Calculated properties

Task: estimate the r2SCAN+rVV10 result for AgCd2GaTe4 (space group I-4).
Answer: calculated density 5.86 g cm⁻³, ΔE vs. competing phases 11 meV atom⁻¹ and cohesive energy (E_coh) 2.76 eV per atom

Task: estimate the HSE06 hybrid DFT result for PtTiO4 (space group Cmmm).
Answer: computed band gap E_g 1.33 eV

Q: What does r2SCANh give for Ba7SrNb16O48 (space group Fmm2)?
A: The magnetic moment is 0.00 μB/atom.

Task: estimate the r2SCAN+rVV10 result for Cu2MgSiSe4 (space group I-42m).
Answer: elongation of the equilibrium morphology 1, flatness of the Wulff polyhedron 1.32, average surface energy of the equilibrium crystal shape 0.61 J m-2, 5 nm particle formation energy -0.521 eV per atom, sphericity of the equilibrium crystal shape 0.94 and area fraction of {001} facets in the Wulff shape 22.5 %

Task: estimate the HSE06 hybrid DFT result for Na4ZrSe4 (space group P4_2/nmc).
Answer: computed band gap E_g 3.17 eV

Task: estimate the r2SCAN meta-GGA result for LaFeSi(001) surface (space group P4/nmm) (remark: on (001), N next to La, H to La and Si).
Answer: activation barrier E_a for NH3(ads) dissociation calculated with the r2SCAN functional 0.83 eV, dissociative adsorption barrier of gas-phase NH3 (r2SCAN) 0.25 eV, r2SCAN dissociative adsorption energy of NH3 (adjacent fragments) -1.07 eV and transition-state energy E_TS for dissociative adsorption of NH3 (r²SCAN) 0.249 eV

Q: What does HSE06 hybrid DFT give for Gd5Y3O12 (space group C2/c)?
A: The computed minimum direct band gap is 5.37 eV.

Q: What does r2SCAN meta-GGA give for neutral Va_O in sodium metaniobate (space group Pna2_1)?
A: The M_tot(with vacancy) − M_tot(pristine) is 0.00 Bohr magnetons.